Computed values

When ordered Mg<sub>1.5</sub>Cd<sub>0.5</sub>Hf<sub>2</sub>Au<sub>3</sub> in Pm is calculated with PET-OMat-S (machine-learned potential), the E<sub>f</sub> is -0.4 eV/atom.

When LaAcBa<sub>2</sub>O<sub>4</sub>I<sub>2</sub> in Cm is calculated with DFT-PBEsol, the E<sub>f</sub> is -2.9 eV/atom.